Calculated properties

An O atom (neighbours Ga at 1.83 Å (which has 4 O), Ga at 1.93 Å (5 O), In at 2.30 Å (5 O), In at 2.58 Å (7 O)) in amorphous In-Ga-Zn oxide (In:Ga:Zn = 2:1:2) (defect-free, quenched sample 5, 1 eV broadening, energy scale calibrated to ZnO's measured peak) was studied in r2SCAN with a full core hole (remark: such values missed their lab check; a learned potential made the glass), where its E_onset (O K-edge, σ = 0.25 Mb) equals 532.33 eV, its E_centroid (O K-edge XAS, 528–548 eV) equals 538.67 eV, its O K-edge XANES peak energy (peak 1 of 3) equals 534.1 eV, its energy of the 2nd of 3 peaks in the O K-edge XANES equals 538.2 eV and its hν at O K-edge XAS peak 3 of 3 equals 541.9 eV.
A Ga atom (bonded to 3 C, and to O of the surface) of intact adsorbed GaMe3 on hydroxylated MgO(111), with 13.1 bridging OH per nm² (coverage 1.09 per nm²) was studied in HSE06 ΔSCF on r2SCAN+rVV10 geometries (remark: not checked against measurements), where its Ga 2p3/2 binding energy shift relative to Ga bonded to 3 C in gas-phase trimethylgallium equals -3.54 eV.
Within HSE06 ΔSCF on r2SCAN+rVV10 geometries, a surface O atom (bonded to 2 Al, and to Zr of the adsorbate; 0.2 Å above the adsorbate-free surface's top heavy atom; one of 2 alike) beside reacted ZrCl4 (split into Cl3Zr (on Al and O) and Cl (on Al)) on bare amorphous Al2O3 (coverage 0.90 per nm²) (remark: its lab check passed, but had no case like this; one small patch, and a learned potential made the glass; other products may be lower) is found to have an O 1s binding energy (referenced to the vacuum level of the adsorbate-free surface, calibrated to one measured line) of 537.24 eV and an O 1s binding energy shift relative to the substrate peak of 0.41 eV.
the gas-phase silylation reaction Ti(CH3)Cl3 + SiHCl3 → Ti(SiCl3)Cl3 + CH4 was studied in transition-state theory with Eckart tunneling on PW6B95-D3(BJ)//ωB97X-D3(BJ) (remark: not checked against measurements), where its log₁₀ of the second-order rate constant (cm³ molecule⁻¹ s⁻¹) in the infinite-pressure limit at 100 °C equals -31.0, its log₁₀ of the second-order rate constant (cm³ molecule⁻¹ s⁻¹) in the infinite-pressure limit at 200 °C equals -27.8, its log₁₀ of the second-order rate constant (cm³ molecule⁻¹ s⁻¹) in the infinite-pressure limit at 300 °C equals -25.7 and its log₁₀ of the second-order rate constant (cm³ molecule⁻¹ s⁻¹) in the infinite-pressure limit at 400 °C equals -24.1.
An In atom (bonded to 6 O; 2.71 Å from the defect) at interstitial H (charge -1; as a hydroxyl; nearest metals In at 2.5 Å, In at 2.7 Å, In at 2.7 Å, In at 2.7 Å and In at 2.8 Å) in a-InGaO (In:Ga = 2:1) was studied in r²SCAN (remark: such values missed their lab check, which had only other elements; a learned potential made the glass; metals trap two of the electrons, and in HSE06 such forms are almost never as stable as charge +1; includes a lasting rearrangement of the glass), where its QCC C_Q for In-115 equals -176 MHz and its EFG tensor asymmetry equals 0.24.
Within r2SCAN on HSE06 geometries, a Si-on-Hf antisite defect paired with a Si-on-Hf antisite defect in hafnon (hafnium(IV) silicate) (charge -1, spin 1/2, about C1 symmetry, nucleus: Si with 4 O at 1.60 to 1.68 Å, part of the defect, 2.89 Å from the atom with the most spin) (remark: this charge is never the stable one; the isotropic part lacks core polarization) is found to have a ²⁹Si isotropic hf coupling (Axx + Ayy + Azz)/3 of 6.85 MHz and a silicon-29 dipolar hyperfine coupling constant (A∥ − A_iso)/2 of -1.70 MHz.
Within r2SCAN with semicore states, an O atom (bonded to 4 In at 2.07 to 2.41 Å) in In2O3 with an amorphous structure (pristine, quenched model 7) (remark: such values missed their lab check; a learned potential made the glass) is found to have an electric quadrupole coupling constant C_Q of the O-17 nucleus of -3.06 MHz.
Within RPBE//rev-vdW-DF2, Al(CH3)Cl2* dissociation to AlCl2* + CH3* on Ni2Al3(10-11)-Al (remark: this method puts whole depositions too far uphill) is found to have a reaction energy with each species adsorbed separately of 0.21 eV.
a CuInP2S6-type monolayer of CuScP2Se6 (in a form with no polar shift, on the polar form's lattice) was studied in r²SCAN (remark: not checked against measurements), where its energy difference ΔE vs. the polar structure equals 115.72 meV per 10-atom cell.
Within DD-r2SCAN, a substitutional Sn impurity paired with a substitutional In impurity in Si (elemental silicon) (N↑ − N↓ equivalent to 1 μB at q = 0 and 0 μB at q = -1) (remark: the pair isn't bound at some charges; such values missed their lab check) is found to have an Eem^vert (e⁻ capture, initial q = 0) of 0.63 eV, a vertical defect-to-conduction-band transition energy, initial charge -1 of 0.89 eV, a vertical emission energy for radiative hole capture at charge state -1 of 0.25 eV and a vertical photoionization energy for hole emission from charge state 0 of 0.52 eV.
W replacing Hf in HfZrO4 (hafnium zirconate) [#7] (polar orthorhombic phase, Hf and Zr in alternate (001) planes, charge 0, spin 1, about C1 symmetry, nucleus: O with 1 W at 2.09 Å, 2 Zr at 2.16 to 2.27 Å and 1 Hf at 2.23 Å, 2.09 Å from the atom with the most spin) was studied in PBEsol on HSE06 geometries, where its isotropic hyperfine parameter a for ¹⁷O equals 1.61 MHz, its anisotropic ¹⁷O hyperfine coupling constant b (A∥ = a + 2b) equals 1.87 MHz, its ¹⁷O NQCC equals 1.52 MHz and its N↑ − N↓ in the atom's Voronoi cell equals 0.067 electrons.
Within transition-state theory on RPBE with r2SCAN+rVV10's prefactor, a single W adatom at an A step (with a square microfacet) of Ag(111) (remark: the same calculation in r2SCAN+rVV10 missed its lab check on barriers; the adatom is metastable, as it's lower once it enters or rearranges the surface; the prefactor is assumed, and may be tenfold off; only a scale, as the barrier is under 3 kT) is found to have a push-out rate per path for descending the step at 25 °C of 4.5e+11 s⁻¹, a push-out rate per path for descending the step at 100 °C of 5.3e+11 s⁻¹, a push-out rate per path for descending the step at 250 °C of 6.5e+11 s⁻¹ and a push-out rate per path for descending the step at 400 °C of 7.2e+11 s⁻¹.